DFT results

- Fe4Co4SiGe3 (P-1, no. 2): r²SCAN (remark: doubtful) heat of formation -0.08 eV per atom
- ZrSn4S4Se6 (P3m1): r2SCAN+D3(BJ) direction-averaged hole mass m_h (harmonic mean) 0.590 mₑ, median of the energy distribution of optical transitions 4.839 eV
- Co4RuNi (P-6m2): LDA average DOS within approximately ±0.2 eV of the Fermi level 1.049 states/eV per atom, spin polarization near E_F -30.31 %, max. atomic spin moment m_s 1.602 Bohr magnetons, MAE (positive for easy axis) -0.025 meV/atom, E_MCA/V (easy axis positive) -0.374 MJ/m³, m_L (most magnetic element) 0.059 Bohr magnetons
- PN9 (R-3, no. 148): r2SCAN+D3(BJ) direction-averaged hole mass m_h (harmonic mean) 4.388 mₑ
- CaMnAl6 (P4/mmm, no. 123): GGA-PBEsol (remark: doubtful) spin polarization near E_F -23.02 %
- Mo2VSnSe8 (P3m1, no. 156): TM average DOS within approximately ±0.4 eV of the Fermi level 0.589 states/eV per atom, spin polarization near E_F 23.96 %, max. atomic spin moment m_s 1.278 Bohr magnetons
- CsInS2 (R-3m): GGA-PBEsol (remark: doubtful) direction-averaged hole mass m_h (harmonic mean) 0.681 mₑ
- Ba3ZrTi2O9 (Amm2), -0.5% biaxial strain in the (001) plane: PET-OMat-S+D3(BJ) (machine-learned potential) strain energy 0.704 meV/atom, average in-plane stress (σ_xx + σ_yy)/2 (tensile > 0) -1.689 GPa
- PtCu3 (Pmm2), -1% uniaxial strain along [010]: LDA+SOC average DOS within approximately ±0.2 eV of the Fermi level 0.364 states/eV per atom, ⟨v_F⟩ 5.614 10⁵ m/s
- RhAgCu5Al (Pmm2): N12 (remark: doubtful: it includes the strain energy of another functional's geometry) heat of formation -0.02 eV per atom
- LaNiO3 (Imma, no. 74): r²SCAN cell length a 5.379 Å, length of lattice vector b 7.577 Å, lattice parameter c 5.458 Å, theoretical density 7.334 g/cm^3, ⟨d_NN⟩ 2.026 Å, distance from nickel to the closest atom in its first coordination shell 1.917 Å [lab value: LaNiO3 (rhombohedral, R-3c): density = 7.219 g/cm³]
- dolomite CaMgC2O6, +1.6% uniaxial strain along [11-20]: r²SCAN (remark: doubtful: two programs disagree under PBEsol) direction-averaged hole mass m_h (harmonic mean) 4.349 mₑ
- zinc aluminum telluride (P-42m, no. 111): GGA-PBEsol incompressibility 38 GPa
- FeCoB2 (Amm2, no. 38), +2% biaxial strain in the (100) plane: PET-OMat-S (machine-learned potential) strain energy 7.259 meV/atom, average in-plane stress (σ_xx + σ_yy)/2 (tensile > 0) 7.156 GPa
- TaMoCo5Ni (P4/mmm, no. 123): r²SCAN calculated bandgap 0.00 eV
- C8H4N2Se2 (P21/c): GW (G₀W₀@r2SCAN) calculated bandgap 4.87 eV